DFT results

When Zr2SnS6 (C2/m) (on the lattice of Zr2TiS6) is calculated with rVV10 (remark: without LO-TO splitting), the highest-frequency Γ mode without LO–TO splitting is 338 1/cm.

When In3Ga2AlSb6 (P-4m2, No. 115) is calculated with r2SCAN, the lowest ω_opt(Γ) (< 0 if imaginary) is 34.92 1/cm, the lattice thermal conductivity (κxx + κyy + κzz)/3 at 300 K is 13.35 W m⁻¹ K⁻¹, the in-plane (⊥ c) lattice thermal conductivity at 300 K is 15.04 W m⁻¹ K⁻¹, the κph ∥ c at 300 K is 9.979 W m⁻¹ K⁻¹ and the mean phonon thermal conductivity κph at 300 K, excluding phonon-isotope scattering is 13.47 W m⁻¹ K⁻¹.

When ZrTi5O3 (P31m) is calculated with HSE06, the ΔHf is -1.84 eV atom⁻¹.

When NiCd (Pnma, No. 62) is calculated with r2SCAN, the calculated energy gap is 0.00 eV.

We ran LDA on VCo2Zn (P4/mmm, No. 123) (+4.5% [110]/[001] shear strain) and found that its density of states N(E) averaged over approximately EF ± 0.2 eV is 1.222 states/eV per atom, its Fermi-surface average of vF is 1.620 10⁵ m/s, its energy relative to the unstrained structure is 6.225 meV per atom and its shear component of the stress tensor is 4.128 GPa.

We ran PBEsol on GaAlSe3 (R3c, No. 161) and found that its C33 is 133.2 GPa, its C44 is 24.68 GPa, its ν (Hill average) is 0.321, its polycrystalline P-wave velocity is 4.744 km/s, its vt (polycrystal) is 2.437 km/s and its elastic Debye temperature θD is 295.5 K.

When Ag2CdHfSe2Te2 (Fmm2, No. 42) is calculated with HSE06, the lowest ω_opt(Γ) (< 0 if imaginary) is 30.91 1/cm.

When ZnS (F-43m) is measured, the band gap is 3.6 eV (β, 0 K). We ran GW (G0W0@HSE06) on zinc-blende ZnS (F-43m) and found that its calculated minimum direct band gap is 3.899 eV.

We ran PBEsol on KLa2NbO6 (C2/m, No. 12) (ε_biax = +2% in the (001) plane) (remark: without LO-TO splitting) and found that its highest-frequency Γ mode without LO–TO splitting is 779 1/cm.

When Mg2AlSi (Amm2, No. 38) (at the lattice parameters of Mg2GaSi) is calculated with r2SCAN-L, the density of states N(E) averaged over approximately EF ± 0.2 eV is 0.217 states/eV per atom and the Fermi-surface average of vF is 8.291 10⁵ m/s.

We ran HSE06 on PbSi4C (Imm2, No. 44) (under uniaxial strain of -2.4% in the [010] direction) (remark: without LO-TO splitting) and found that its highest-frequency Γ mode without LO–TO splitting is 660 1/cm.

We ran r2SCAN on TaNb2Au6 (R-3m, No. 166) and found that its average volume per atom is 17.2 Å3/atom.

We ran B1WC on Rb2NaRhF6 (Fm-3m) (remark: without LO-TO splitting) and found that its highest-frequency Γ mode without LO–TO splitting is 562 1/cm.

When CsKCdS2 (P3m1, No. 156) is calculated with PET-MAD-S 1.6 (machine-learned potential), the average volume per atom is 32.6 Å3/atom.

We ran PBEsol on Al2BAs3 (I-4m2, No. 119) and found that its B0 is 86 GPa.

We ran TASK on HgCd3SSe3 (Cm, No. 8) and found that its directionally averaged hole effective mass (harmonic mean) is 0.308 m0.

When Sc3Ni6ZnIn2 (Immm, No. 71) is calculated with PBEsol, the shear modulus (VRH average) is 53.94 GPa, the Hill-averaged Young's modulus is 142.9 GPa, the largest normal-mode wavenumber at the simulation cell's Brillouin-zone center is 264.6 1/cm, the ΔH_mix relative to ScNi2In (Fm-3m) and ScNi2Zn (Fm-3m) is 6.461 meV per atom, the ν (Hill average) is 0.325 and the polycrystalline P-wave velocity is 5.237 km/s.

When Sr2HFCl2 (P-4m2, No. 115) is calculated with HSE12, the calculated minimum direct band gap is 5.979 eV, the shear modulus (VRH average) is 25.19 GPa, the Hill-averaged Young's modulus is 64.00 GPa, the C11 is 84.77 GPa, the C12 is 22.90 GPa and the C13 is 34.81 GPa.

When NaLuS2 (sodium lutetium sulfide) (R-3m, No. 166) (ε_biax = +3% in the (0001) plane) is calculated with DD-RSH-CAM, the calculated energy gap is 4.20 eV.

When CsNa2H2F (Immm, No. 71) is calculated with PBEsol, the total (electronic + ionic) dielectric constant is 9.7.

We ran MACE-MPA-0 (machine-learned potential) on Mg2Zn2Se3Te (C2) (on the lattice of Cd2Zn2Se3Te) and found that its lowest ω_opt(Γ) (< 0 if imaginary) is 68.63 1/cm.

When Sn3SeS5 (R3) (-1.5% uniaxial strain along [11-20]) is calculated with r2SCAN+D3(BJ), the unit cell dimension a is 6.379 Å, the c lattice constant is 18.12 Å, the density is 4.690 g cm⁻³, the mean nearest-neighbor separation is 2.565 Å, the smallest first-neighbour distance of tin is 2.549 Å and the first-shell Sn bond distance (max.) is 2.684 Å.

When Zr2AlSi2 (Immm) is calculated with MACE-MPA-0 (machine-learned potential), the shear modulus (VRH average) is 85.17 GPa, the Hill-averaged Young's modulus is 211.1 GPa, the ν (Hill average) is 0.239, the polycrystalline P-wave velocity is 6.913 km/s, the vt (polycrystal) is 4.047 km/s and the elastic Debye temperature θD is 520.0 K.

We ran HSE06 on Hg2Mg2Se3Te (P-4m2, No. 115) (ε_biax = -1.6% in the (100) plane) and found that its lowest ω_opt(Γ) (< 0 if imaginary) is 17.60 1/cm.